DFT-PBEsol predicts that a free-standing 1.18 nm thick (100) film of Pt in Fm-3m (6 atomic layers, 300 K, current along [011]) (remark: not checked against measurements) has a ballistic conductance per width G/W at -0.2 eV relative to the Fermi level of 27.5 G₀/nm, a ballistic conductance per width G/W at -0.1 eV relative to the Fermi level of 26.3 G₀/nm, a ballistic conductance per width G/W at +0.1 eV relative to the Fermi level of 21.6 G₀/nm and a ballistic conductance per width G/W at +0.2 eV relative to the Fermi level of 20.1 G₀/nm.

PBEsol on rescaled r²SCAN geometries gives a free-standing 1.68 nm thick (10-10) film of hexagonal MoP (molybdenum phosphide) in P-6m2 (thickness: 12 atomic layers, surfaces: nonequivalent, top termination: P, temperature: 300 K, current direction: [1-210]) (remark: not checked against measurements) a ballistic conductance per width G/W at -0.2 eV relative to the Fermi level of 12.3 G₀/nm, a ballistic conductance per width G/W at -0.1 eV relative to the Fermi level of 12.6 G₀/nm, a ballistic conductance per width G/W at +0.1 eV relative to the Fermi level of 12.0 G₀/nm and a ballistic conductance per width G/W at +0.2 eV relative to the Fermi level of 11.8 G₀/nm.

PBEsol on rescaled r²SCAN geometries gives a free-standing 1.15 nm thick (111) film of cubic Al in Fm-3m (5 atomic layers thick, top surface covered by an ordered chlorine overlayer at 7.3 atoms nm⁻², T = 300 K, current ∥ [10-1]) (remark: not checked against measurements; the adsorbed atoms are so close that they probably repel and overlap) a ballistic conductance per width G/W at -0.2 eV relative to the Fermi level of 13.9 G₀/nm, a ballistic conductance per width G/W at -0.1 eV relative to the Fermi level of 13.1 G₀/nm, a ballistic conductance per width G/W at +0.1 eV relative to the Fermi level of 14.9 G₀/nm and a ballistic conductance per width G/W at +0.2 eV relative to the Fermi level of 14.5 G₀/nm.

DFT-r2SCAN gives a free-standing 1.84 nm thick (010) film of NiSi in Pnma (11 atomic layers, 300 K, current along [100]) (remark: not checked against measurements) a ballistic conductance divided by width (G_b/W) of 14.5 G₀/nm, a ballistic conductance per unit cross-sectional area of 0.610 ×10¹⁵ S/m², a ratio of ballistic conductance per cross-sectional area to that of the bulk of 0.943 and a relative conductivity σ/σ_bulk (constant-τ approximation, same τ for both) of 0.712.